First-principles data

We ran r2SCAN with HSE06 band edges on a La dopant on a Hg site in Cu2HgSiTeS3 [#8] (remark: further charges may be stable) and found that its (+1/−1) thermodynamic transition level above the valence band edge is 1.10 eV and its (+1/−1) thermodynamic transition level below the conduction band edge is 0.11 eV.

When interstitial Ge in Ca2Ge [Fm-3m] is calculated with DFT-HSE06 (remark: further charges may be stable), the (+2/+1) thermodynamic transition level above the valence band edge is 0.62 eV and the (+2/+1) thermodynamic transition level below the conduction band edge is 0.41 eV.